Relaxed structures from a DFT study of the etch step (*Ge)2(*SiH)Ge• + Cl2(g) → (*Ge)2(*SiH)GeCl + Cl(g) (the dangling bond taking Cl from Cl2) on Si0.5Ge0.5(100)-(2×1), with one H on each dimer atom

They can include metastable forms, forms that only their symmetry keeps from distorting, and reference structures, such as a clean host or a free molecule. Many lattices were held, and may come from another functional. Learned potentials proposed many of the starting structures, and made any amorphous part.

A slab (2 Cl, 28 Ge, 23 H and 28 Si atoms, net moment 1 μB), relaxed in r2SCAN+rVV10 with the first 32 atoms held:
81
Lattice="11.0667 0 0 0 11.0667 0 0 0 27.5" pbc="T T F"
H 3.598 0.842 6.015
H 9.121 0.841 6.005
H 4.704 1.916 6.021
H 10.257 1.954 6.036
H 0.807 3.582 6.037
H 6.372 3.599 6.017
H 1.93 4.685 6.029
H 7.483 4.721 6.046
H 9.133 6.326 6.044
H 3.584 6.371 6
H 4.724 7.489 6.036
H 10.237 7.505 6.044
H 0.831 9.102 6.049
H 6.342 9.119 6.042
H 1.928 10.234 6.017
H 7.467 10.225 6.018
Ge 2.767 0 6.959
Ge 8.3 0 6.959
Si 0 2.767 6.959
Ge 5.533 2.767 6.959
Ge 2.767 5.533 6.959
Si 8.3 5.533 6.959
Si 0 8.3 6.959
Si 5.533 8.3 6.959
Si 1.383 1.383 8.343
Ge 6.917 1.383 8.343
Si 4.15 4.15 8.343
Ge 9.683 4.15 8.343
Si 1.383 6.917 8.343
Si 6.917 6.917 8.343
Ge 4.15 9.683 8.343
Ge 9.683 9.683 8.343
Si 2.739 2.802 9.673
Si 0.053 5.512 9.707
Ge 5.532 5.528 9.723
Ge 2.755 8.275 9.746
Si 8.251 8.309 9.694
Si 5.548 11.056 9.727
Ge 11.057 0.046 9.76
Ge 8.331 2.738 9.793
Ge 4.127 1.393 11.019
Ge 9.659 6.898 10.992
Si 1.388 9.701 11.049
Si 1.383 4.124 11.12
Si 6.922 4.152 11.07
Si 9.717 1.403 11.238
Ge 4.166 6.91 11.228
Ge 6.906 9.684 11.189
Ge 5.543 2.791 12.433
Si 8.254 5.529 12.362
Ge 11.043 8.331 12.367
Si 2.752 11.048 12.352
Si 0.062 2.757 12.558
Ge 2.723 5.486 12.626
Si 5.535 8.305 12.644
Ge 8.357 0.006 12.68
Si 1.451 1.278 13.818
Ge 9.678 4.251 13.788
Si 6.999 6.85 13.846
Si 4.053 9.75 13.814
Ge 1.271 6.982 13.924
Si 9.79 9.605 13.944
Ge 6.798 1.405 14.011
Ge 4.195 4.079 14.011
Si 4.933 0.389 15.135
Si 10.521 6.028 15.145
Ge 8.809 7.771 15.144
Ge 2.253 8.867 15.135
Si 0.511 10.597 15.094
Ge 3.228 2.145 15.184
Si 5.962 5.229 15.189
Ge 7.242 3.19 15.695
H 10.906 5.638 16.527
H 5.544 5.765 16.514
H 0.17 11.018 16.482
H 5.268 10.952 16.491
H 2.749 2.467 16.611
H 8.361 8.135 16.575
H 2.682 8.525 16.578
Cl 9.126 3.051 16.818
Cl 5.901 2.667 17.4

A slab (2 Cl, 28 Ge, 23 H and 28 Si atoms, net moment 1 μB), relaxed in r2SCAN+rVV10 with the first 32 atoms held:
81
Lattice="11.0667 0 0 0 11.0667 0 0 0 27.5" pbc="T T F"
H 3.598 0.842 6.015
H 9.121 0.841 6.005
H 4.704 1.916 6.021
H 10.257 1.954 6.036
H 0.807 3.582 6.037
H 6.372 3.599 6.017
H 1.93 4.685 6.029
H 7.483 4.721 6.046
H 9.133 6.326 6.044
H 3.584 6.371 6
H 4.724 7.489 6.036
H 10.237 7.505 6.044
H 0.831 9.102 6.049
H 6.342 9.119 6.042
H 1.928 10.234 6.017
H 7.467 10.225 6.018
Ge 2.767 0 6.959
Ge 8.3 0 6.959
Si 0 2.767 6.959
Ge 5.533 2.767 6.959
Ge 2.767 5.533 6.959
Si 8.3 5.533 6.959
Si 0 8.3 6.959
Si 5.533 8.3 6.959
Si 1.383 1.383 8.343
Ge 6.917 1.383 8.343
Si 4.15 4.15 8.343
Ge 9.683 4.15 8.343
Si 1.383 6.917 8.343
Si 6.917 6.917 8.343
Ge 4.15 9.683 8.343
Ge 9.683 9.683 8.343
Si 2.724 2.807 9.67
Si 0.056 5.513 9.707
Ge 5.533 5.537 9.722
Si 8.257 8.3 9.685
Si 5.561 11.044 9.723
Ge -0.001 0.045 9.761
Ge 8.336 2.728 9.799
Ge 2.748 8.275 9.755
Ge 4.12 1.385 10.983
Ge 9.657 6.91 11.002
Si 1.362 4.119 11.132
Si 6.934 4.163 11.059
Si 1.384 9.714 11.082
Ge 4.166 6.924 11.234
Ge 6.929 9.663 11.184
Si 9.717 1.372 11.251
Ge 5.523 2.794 12.367
Si 8.275 5.534 12.36
Ge 11.034 8.339 12.4
Si 2.781 11.055 12.361
Si 0.041 2.74 12.577
Ge 2.708 5.5 12.605
Si 5.555 8.315 12.65
Ge 8.368 11.027 12.695
Si 1.464 1.272 13.818
Ge 9.648 4.221 13.842
Si 7 6.842 13.84
Si 4.102 9.782 13.838
Ge 6.801 1.432 13.944
Ge 4.195 4.088 13.952
Ge 1.272 6.993 13.952
Si 9.498 9.887 14.572
Si 4.972 0.467 15.139
Ge 7.728 3.373 15.121
Si 6.018 5.126 15.104
Ge 2.315 8.853 15.133
Ge 3.238 2.185 15.156
Si 10.551 5.993 15.16
Ge 8.8 7.666 15.219
Si 0.612 10.596 15.161
Cl 8.498 10.889 16.182
H 5.307 0.054 16.529
H 5.714 5.514 16.51
H 10.914 5.56 16.538
H 0.506 0.02 16.566
H 2.789 2.534 16.591
H 2.744 8.502 16.574
H 8.289 7.806 16.671
Cl 8.261 3.118 17.226

A slab (2 Cl, 28 Ge, 23 H and 28 Si atoms, net moment 1 μB), relaxed in r2SCAN+rVV10 with the first 32 atoms held:
81
Lattice="11.0667 0 0 0 11.0667 0 0 0 27.5" pbc="T T F"
H 3.598 0.842 6.015
H 9.121 0.841 6.005
H 4.704 1.916 6.021
H 10.257 1.954 6.036
H 0.807 3.582 6.037
H 6.372 3.599 6.017
H 1.93 4.685 6.029
H 7.483 4.721 6.046
H 9.133 6.326 6.044
H 3.584 6.371 6
H 4.724 7.489 6.036
H 10.237 7.505 6.044
H 0.831 9.102 6.049
H 6.342 9.119 6.042
H 1.928 10.234 6.017
H 7.467 10.225 6.018
Ge 2.767 0 6.959
Ge 8.3 0 6.959
Si 0 2.767 6.959
Ge 5.533 2.767 6.959
Ge 2.767 5.533 6.959
Si 8.3 5.533 6.959
Si 0 8.3 6.959
Si 5.533 8.3 6.959
Si 1.383 1.383 8.343
Ge 6.917 1.383 8.343
Si 4.15 4.15 8.343
Ge 9.683 4.15 8.343
Si 1.383 6.917 8.343
Si 6.917 6.917 8.343
Ge 4.15 9.683 8.343
Ge 9.683 9.683 8.343
Si 2.723 2.808 9.673
Si 0.053 5.512 9.705
Ge 5.534 5.533 9.727
Ge 2.754 8.279 9.746
Si 8.257 8.299 9.688
Si 5.55 11.047 9.717
Ge 11.065 0.047 9.763
Ge 8.333 2.741 9.793
Ge 4.117 1.384 10.989
Ge 9.664 6.896 10.994
Si 1.364 4.123 11.134
Si 6.937 4.166 11.072
Si 1.398 9.706 11.062
Si 9.718 1.4 11.238
Ge 4.162 6.919 11.23
Ge 6.905 9.664 11.17
Ge 5.53 2.787 12.38
Si 8.274 5.543 12.378
Ge 11.052 8.329 12.368
Si 2.769 11.056 12.363
Si 0.039 2.763 12.586
Ge 2.723 5.486 12.617
Si 5.54 8.307 12.65
Ge 8.34 11.058 12.64
Si 1.463 1.291 13.826
Si 4.086 9.776 13.841
Ge 6.83 1.43 13.943
Ge 9.634 4.225 13.873
Si 6.985 6.845 13.858
Ge 1.281 6.979 13.928
Si 9.771 9.605 13.922
Ge 4.212 4.08 13.968
Si 0.522 10.577 15.043
Si 4.993 0.449 15.122
Si 6.053 5.091 15.123
Si 10.528 6.046 15.149
Ge 8.799 7.778 15.14
Ge 2.279 8.859 15.126
Ge 3.256 2.172 15.169
Ge 7.763 3.322 15.184
H 5.351 0.027 16.507
H 5.706 5.508 16.512
H 10.89 5.664 16.542
H 0.197 10.957 16.468
H 2.818 2.506 16.612
H 8.374 8.156 16.577
H 2.663 8.537 16.587
Cl 10.482 1.761 17.267
Cl 9.744 3.355 18.283

A slab (2 Cl, 28 Ge, 23 H and 28 Si atoms, net moment 1 μB), relaxed in r2SCAN+rVV10 with the first 32 atoms held:
81
Lattice="11.0667 0 0 0 11.0667 0 0 0 27.5" pbc="T T F"
H 3.598 0.842 6.015
H 9.121 0.841 6.005
H 4.704 1.916 6.021
H 10.257 1.954 6.036
H 0.807 3.582 6.037
H 6.372 3.599 6.017
H 1.93 4.685 6.029
H 7.483 4.721 6.046
H 9.133 6.326 6.044
H 3.584 6.371 6
H 4.724 7.489 6.036
H 10.237 7.505 6.044
H 0.831 9.102 6.049
H 6.342 9.119 6.042
H 1.928 10.234 6.017
H 7.467 10.225 6.018
Ge 2.767 0 6.959
Ge 8.3 0 6.959
Si 0 2.767 6.959
Ge 5.533 2.767 6.959
Ge 2.767 5.533 6.959
Si 8.3 5.533 6.959
Si 0 8.3 6.959
Si 5.533 8.3 6.959
Si 1.383 1.383 8.343
Ge 6.917 1.383 8.343
Si 4.15 4.15 8.343
Ge 9.683 4.15 8.343
Si 1.383 6.917 8.343
Si 6.917 6.917 8.343
Ge 4.15 9.683 8.343
Ge 9.683 9.683 8.343
Si 2.725 2.809 9.673
Si 0.053 5.512 9.705
Ge 5.533 5.534 9.726
Ge 2.754 8.28 9.746
Si 8.255 8.301 9.689
Si 5.549 11.047 9.719
Ge 11.064 0.046 9.763
Ge 8.333 2.741 9.792
Ge 4.115 1.384 10.992
Ge 9.665 6.899 10.992
Si 1.369 4.126 11.133
Si 6.935 4.165 11.07
Si 1.394 9.702 11.061
Si 9.715 1.398 11.235
Ge 4.16 6.919 11.231
Ge 6.903 9.665 11.175
Ge 5.531 2.787 12.382
Si 8.267 5.548 12.37
Ge 11.051 8.327 12.372
Si 2.763 11.055 12.362
Si 0.043 2.761 12.576
Ge 2.725 5.49 12.623
Ge 8.341 11.056 12.644
Si 5.537 8.305 12.654
Si 1.452 1.283 13.824
Ge 9.644 4.233 13.85
Si 4.071 9.767 13.841
Ge 6.839 1.437 13.948
Si 6.982 6.84 13.863
Ge 1.284 6.986 13.937
Si 9.779 9.608 13.926
Ge 4.219 4.083 13.972
Si 4.982 0.458 15.099
Si 6.064 5.08 15.133
Si 10.525 6.046 15.143
Ge 8.798 7.781 15.137
Ge 2.256 8.878 15.14
Si 0.501 10.597 15.084
Ge 3.244 2.178 15.157
Ge 7.793 3.326 15.182
H 5.32 0.021 16.496
H 5.72 5.494 16.524
H 10.864 5.639 16.537
H 0.159 11.015 16.475
H 2.812 2.5 16.603
H 8.372 8.155 16.575
H 2.662 8.536 16.591
Cl 5.922 1.936 17.922
Cl 6.621 3.441 19.056

A slab (2 Cl, 28 Ge, 23 H and 28 Si atoms, net moment 1 μB), relaxed in r2SCAN+rVV10 with the first 32 atoms held:
81
Lattice="11.0667 0 0 0 11.0667 0 0 0 27.5" pbc="T T F"
H 3.598 0.842 6.015
H 9.121 0.841 6.005
H 4.704 1.916 6.021
H 10.257 1.954 6.036
H 0.807 3.582 6.037
H 6.372 3.599 6.017
H 1.93 4.685 6.029
H 7.483 4.721 6.046
H 9.133 6.326 6.044
H 3.584 6.371 6
H 4.724 7.489 6.036
H 10.237 7.505 6.044
H 0.831 9.102 6.049
H 6.342 9.119 6.042
H 1.928 10.234 6.017
H 7.467 10.225 6.018
Ge 2.767 0 6.959
Ge 8.3 0 6.959
Si 0 2.767 6.959
Ge 5.533 2.767 6.959
Ge 2.767 5.533 6.959
Si 8.3 5.533 6.959
Si 0 8.3 6.959
Si 5.533 8.3 6.959
Si 1.383 1.383 8.343
Ge 6.917 1.383 8.343
Si 4.15 4.15 8.343
Ge 9.683 4.15 8.343
Si 1.383 6.917 8.343
Si 6.917 6.917 8.343
Ge 4.15 9.683 8.343
Ge 9.683 9.683 8.343
Si 2.724 2.808 9.673
Si 0.053 5.511 9.705
Ge 5.531 5.536 9.725
Ge 2.752 8.281 9.745
Si 8.257 8.299 9.69
Si 5.552 11.046 9.717
Ge 11.063 0.046 9.764
Ge 8.333 2.74 9.792
Ge 4.114 1.379 10.987
Ge 9.668 6.9 10.994
Si 1.366 4.124 11.134
Si 6.933 4.165 11.066
Si 1.393 9.703 11.063
Si 9.716 1.398 11.237
Ge 4.159 6.921 11.228
Ge 6.908 9.666 11.174
Ge 5.527 2.786 12.374
Si 8.266 5.548 12.366
Ge 11.048 8.331 12.377
Si 2.764 11.054 12.361
Si 0.041 2.76 12.582
Ge 2.72 5.491 12.617
Si 5.535 8.311 12.646
Ge 8.344 11.056 12.649
Si 1.458 1.284 13.827
Si 6.981 6.849 13.85
Si 4.08 9.775 13.837
Ge 6.828 1.433 13.942
Ge 9.633 4.232 13.855
Ge 1.285 6.985 13.937
Si 9.785 9.615 13.94
Ge 4.212 4.083 13.961
Si 4.987 0.45 15.113
Si 6.051 5.096 15.114
Si 10.523 6.046 15.143
Ge 8.794 7.782 15.135
Ge 2.274 8.871 15.131
Si 0.523 10.591 15.085
Ge 3.252 2.176 15.159
Ge 7.765 3.332 15.171
H 5.33 0.022 16.501
H 5.703 5.513 16.503
H 10.857 5.636 16.538
H 0.22 11.002 16.484
H 2.821 2.51 16.605
H 8.354 8.138 16.576
H 2.68 8.535 16.585
Cl 8.352 0.065 17.274
Cl 9.367 1.562 18.109
